DFT results

crystal, symmetry, system, functional, remark, result
half-Heusler IrTiAs, F-43m, -, HSE, -, net magnetization 0.00 μB per atom
GaHfGe(131) surface, Cmcm, -, r²SCAN, "on (131), next to Ga and Hf", H2 dissociation barrier relative to the adsorbed molecule at the r2SCAN level 0.19 eV; TS energy for H2 bond scission calculated with the r2SCAN meta-GGA -0.21 eV
Co2WN3, Cm, -, r²SCAN, -, crystal density 8.37 g/cm³; E_compound − E_competing phases 150 meV per atom; atomisation energy per atom 5.39 eV/atom; D(E_F) 0.14 per eV per atom
Al2BeGeN4, I-42m, -, r²SCAN, -, compression modulus 208 GPa
Pd12Cu4S7, I-43m, -, HSE, -, theoretical band gap 0.00 eV
HgNa8Te4, P4/mmm, -, G0W0 with spin-orbit coupling, -, theoretical band gap 2.09 eV
Lu2Si2O7, P41212, -, HSE, -, net magnetization 0.00 μB per atom
Cu2Gd4O, I4/mmm, -, r²SCAN, -, compression modulus 73 GPa
ordered BeTe0.5Se0.5(210) surface, Pna2_1, -, r2SCAN+rVV10, -, surface energy σ 0.57 J/m^2
Ca27SiC26Se9(11-20) surface, P3m1, -, r²SCAN, -, surface energy σ 0.87 J/m^2
Pt7RhTa4, C2, -, r²SCAN, -, shear modulus 111 GPa; modulus of elasticity in tension 294 GPa
ordered In0.5Al0.5As, Pna2_1, -, HSE, -, volume per atom 25.5 Å^3/atom
Ti2MgN3, C2/m, -, r²SCAN, -, compression modulus 246 GPa
ordered In0.5Al0.5Sb, Pna2_1, -, r2SCAN+rVV10, -, net magnetization 0.00 μB per atom
Mg3Si2Te6, P-31c, -, r2SCAN+rVV10, -, net magnetization 0.00 μB per atom
Al3BN4, Cm, -, r²SCAN, -, formation enthalpy -1.31 eV/atom
PtTi3, Pm-3n, -, r²SCAN, the magnetic order is undecided, maximum local magnetic moment 0.42 Bohr magnetons; μ_0M_s 0.09 T; magnitude of the spin polarization at the Fermi level 3 %; min(E_non-FM) − E_FM -8 meV per magnetic atom
CaNaSbO4(110) surface, Pnma, -, r²SCAN, -, surface energy σ 1.09 J/m^2
V2Gd2O2Se3, P3m1, -, HSE, -, theoretical smallest valence-to-conduction band separation at the same k-point 2.73 eV; theoretical SOC-corrected band gap 2.56 eV
In2Cd6TlLi3Te4Se8, P-4, -, r2SCAN+rVV10, -, formation enthalpy -0.74 eV/atom
Pr8O7Br8, P-4m2, -, r2SCAN+rVV10, -, shear modulus 34 GPa; modulus of elasticity in tension 86 GPa
SbTe5(111) surface, P2/m, -, r2SCAN+rVV10, -, surface energy σ 0.30 J/m^2
Ni2TmP2, I4/mmm, -, r²SCAN, -, compression modulus 165 GPa
gadolinium aluminate, Pnma, -, "an estimate of Ce³⁺'s light (r2SCAN+U ΔSCF and a learned potential's force constants, scaled to measurement)", in a strongly distorted host, predicted energy of the 5d–4f luminescence of Ce³⁺ 3.07 eV
TlDy4In3Se8, P-6m2, -, r2SCAN+rVV10, -, shear modulus 25 GPa; modulus of elasticity in tension 63 GPa
Bi5Se8, F-43m, -, r2SCAN+rVV10, the magnetic order is undecided, maximum local magnetic moment 0.08 Bohr magnetons; μ_0M_s 0.02 T; magnitude of the spin polarization at the Fermi level 24 %
magnesium closo-dodecaborate, R-3, -, r²SCAN, -, crystal density 1.16 g/cm³; E_compound − E_competing phases -123 meV per atom; atomisation energy per atom 4.43 eV/atom
FeHfAs, Pnma, -, r²SCAN, -, crystal density 11.04 g/cm³; E_compound − E_competing phases 103 meV per atom; atomisation energy per atom 5.30 eV/atom; D(E_F) 0.39 per eV per atom
MoNb3TmS8, Cmcm, -, r²SCAN, 4f levels left out, theoretical band gap 0.61 eV
Pt2Co2N, I4/mmm, -, r²SCAN, -, volume per atom 11.9 Å^3/atom
Ge3Se5, Pmmn, -, r²SCAN, -, net magnetization 0.00 μB per atom
ordered Hg0.5Zn0.5Br2, I-4, S atom occupying a Br lattice site, "r2SCAN+rVV10, against HSE06's band edges", -, donor CTL below the CB minimum 2.11 eV; acceptor ionization energy ΔE_A from the valence band edge 1.59 eV; deepest defect level measured from the nearest band edge 1.59 eV; photon energy ħω_max at the maximum of the defect emission band 1.05 eV; classical capture barrier 0.51 eV